Calculated properties

## gaseous H2S, name: hydrogen sulfide
binary-encounter-Bethe (BEB) theory on Hartree-Fock orbitals with an ωB97M-V threshold results
remark: not checked against measurements
total cross section for ionization by electron impact at 12 eV: 0.261 Å²
total cross section for ionization by electron impact at 15 eV: 0.840 Å²
total cross section for ionization by electron impact at 20 eV: 1.98 Å²
total cross section for ionization by electron impact at 30 eV: 3.40 Å²
total cross section for ionization by electron impact at 50 eV: 4.39 Å²
total cross section for ionization by electron impact at 70 eV: 4.47 Å²

## gaseous SnF2Cl, name: chlorodifluorotin
binary-encounter-Bethe (BEB) theory on Hartree-Fock orbitals with an ωB97M-V threshold results
remark: not checked against measurements
total cross section for ionization by electron impact at 12 eV: 0.0959 Å²
total cross section for ionization by electron impact at 15 eV: 0.525 Å²
total cross section for ionization by electron impact at 20 eV: 1.98 Å²
total cross section for ionization by electron impact at 30 eV: 4.53 Å²
total cross section for ionization by electron impact at 50 eV: 6.86 Å²
total cross section for ionization by electron impact at 70 eV: 7.58 Å²

## gaseous GeF2Br, name: bromodifluorogermyl radical
binary-encounter-Bethe (BEB) theory on Hartree-Fock orbitals with an ωB97M-V threshold results
remark: not checked against measurements
total cross section for ionization by electron impact at 12 eV: 0.112 Å²
total cross section for ionization by electron impact at 15 eV: 0.839 Å²
total cross section for ionization by electron impact at 20 eV: 2.36 Å²
total cross section for ionization by electron impact at 30 eV: 4.93 Å²
total cross section for ionization by electron impact at 50 eV: 7.21 Å²
total cross section for ionization by electron impact at 70 eV: 7.85 Å²

## gaseous SiHF2Br, name: bromodifluorosilane
binary-encounter-Bethe (BEB) theory on Hartree-Fock orbitals with an ωB97M-V threshold results
remark: not checked against measurements
total cross section for ionization by electron impact at 12 eV: 0.0855 Å²
total cross section for ionization by electron impact at 15 eV: 0.877 Å²
total cross section for ionization by electron impact at 20 eV: 2.37 Å²
total cross section for ionization by electron impact at 30 eV: 4.98 Å²
total cross section for ionization by electron impact at 50 eV: 7.31 Å²
total cross section for ionization by electron impact at 70 eV: 7.96 Å²

## gaseous GaH2(OH), name: dihydrido(hydroxo)gallium
binary-encounter-Bethe (BEB) theory on Hartree-Fock orbitals with an ωB97M-V threshold results
remark: not checked against measurements
total cross section for ionization by electron impact at 12 eV: 0.0856 Å²
total cross section for ionization by electron impact at 15 eV: 0.611 Å²
total cross section for ionization by electron impact at 20 eV: 1.77 Å²
total cross section for ionization by electron impact at 30 eV: 3.45 Å²
total cross section for ionization by electron impact at 50 eV: 4.92 Å²
total cross section for ionization by electron impact at 70 eV: 5.35 Å²

## gaseous TeOBr2, name: dibromooxotellurium
binary-encounter-Bethe (BEB) theory on Hartree-Fock orbitals with an ωB97M-V threshold results
remark: not checked against measurements
total cross section for ionization by electron impact at 12 eV: 0.282 Å²
total cross section for ionization by electron impact at 15 eV: 1.94 Å²
total cross section for ionization by electron impact at 20 eV: 5.10 Å²
total cross section for ionization by electron impact at 30 eV: 9.08 Å²
total cross section for ionization by electron impact at 50 eV: 12.2 Å²
total cross section for ionization by electron impact at 70 eV: 12.7 Å²

## gaseous Si(OMe)3(OAc), name: (acetato)trimethoxysilane
binary-encounter-Bethe (BEB) theory on Hartree-Fock orbitals with an ωB97M-V threshold results
remark: not checked against measurements
total cross section for ionization by electron impact at 12 eV: 0.136 Å²
total cross section for ionization by electron impact at 15 eV: 1.18 Å²
total cross section for ionization by electron impact at 20 eV: 4.78 Å²
total cross section for ionization by electron impact at 30 eV: 11.7 Å²
total cross section for ionization by electron impact at 50 eV: 18.5 Å²
total cross section for ionization by electron impact at 70 eV: 20.7 Å²

## gaseous VO2(OH), name: hydroxodioxovanadium
binary-encounter-Bethe (BEB) theory on Hartree-Fock orbitals with an ωB97M-V threshold results
remark: not checked against measurements; its ionization threshold is unsure; Hartree-Fock's electronic state may differ from DFT's
total cross section for ionization by electron impact at 12 eV: 0.0442 Å²
total cross section for ionization by electron impact at 15 eV: 0.346 Å²
total cross section for ionization by electron impact at 20 eV: 1.69 Å²
total cross section for ionization by electron impact at 30 eV: 3.95 Å²
total cross section for ionization by electron impact at 50 eV: 6.18 Å²
total cross section for ionization by electron impact at 70 eV: 7.01 Å²

## gaseous HCOOMe, name: methyl formate
binary-encounter-Bethe (BEB) theory on Hartree-Fock orbitals with an ωB97M-V threshold results
remark: not checked against measurements
total cross section for ionization by electron impact at 12 eV: 0.0657 Å²
total cross section for ionization by electron impact at 15 eV: 0.402 Å²
total cross section for ionization by electron impact at 20 eV: 1.55 Å²
total cross section for ionization by electron impact at 30 eV: 3.88 Å²
total cross section for ionization by electron impact at 50 eV: 6.23 Å²
total cross section for ionization by electron impact at 70 eV: 7.04 Å²

## gaseous VO(OH)3, name: trihydroxooxovanadium
binary-encounter-Bethe (BEB) theory on Hartree-Fock orbitals with an ωB97M-V threshold results
remark: not checked against measurements; Hartree-Fock's electronic state may differ from DFT's
total cross section for ionization by electron impact at 12 eV: 0.0262 Å²
total cross section for ionization by electron impact at 15 eV: 0.286 Å²
total cross section for ionization by electron impact at 20 eV: 1.83 Å²
total cross section for ionization by electron impact at 30 eV: 4.74 Å²
total cross section for ionization by electron impact at 50 eV: 7.65 Å²
total cross section for ionization by electron impact at 70 eV: 8.77 Å²

## gaseous BCl, name: boron monochloride
binary-encounter-Bethe (BEB) theory on Hartree-Fock orbitals with an ωB97M-V threshold results
remark: not checked against measurements
total cross section for ionization by electron impact at 12 eV: 0.279 Å²
total cross section for ionization by electron impact at 15 eV: 0.798 Å²
total cross section for ionization by electron impact at 20 eV: 2.01 Å²
total cross section for ionization by electron impact at 30 eV: 3.63 Å²
total cross section for ionization by electron impact at 50 eV: 4.83 Å²
total cross section for ionization by electron impact at 70 eV: 5.01 Å²

## gaseous GeMe2Cl2, name: dichlorodimethylgermane
binary-encounter-Bethe (BEB) theory on Hartree-Fock orbitals with an ωB97M-V threshold results
remark: not checked against measurements
total cross section for ionization by electron impact at 12 eV: 0.164 Å²
total cross section for ionization by electron impact at 15 eV: 1.57 Å²
total cross section for ionization by electron impact at 20 eV: 5.09 Å²
total cross section for ionization by electron impact at 30 eV: 10.1 Å²
total cross section for ionization by electron impact at 50 eV: 14.1 Å²
total cross section for ionization by electron impact at 70 eV: 14.8 Å²